Calculated properties

Formula; Space group; System; Functional; Result
HfAuSn; F-43m; -; DFT (LDA); energy of formation -0.25 eV per atom
tetragonal yttrium scandium indium nitride YScIn2N4; No. 139; under 8 GPa pressure; DFT-HSE06; "lattice constant a 4.621 Å; lattice constant c 9.199 Å; density 7.094 g/cm³; mean distance to the nearest neighbour 2.268 Å"